At the PET-MAD-S 1.6 (machine-learned potential) level, rhombohedral TaNb6C7 (R-3m, rhombohedral) shows a shear modulus (Hill average) of 118.0 GPa, a Young's modulus (Hill average) of 301.2 GPa, an elastic constant C11 of 374.9 GPa, an elastic constant C12 of 124.3 GPa, an elastic constant C13 of 174.1 GPa and an elastic constant C33 of 327.5 GPa.
According to MACE-MPA-0 (machine-learned potential), AuGaSeTe (P4/mmm) has a shear modulus (Hill average) of 26.06 GPa, a Young's modulus (Hill average) of 69.10 GPa, an elastic constant C11 of 100.9 GPa, an elastic constant C12 of 63.72 GPa, an elastic constant C13 of 39.74 GPa and an elastic constant C33 of 108.6 GPa.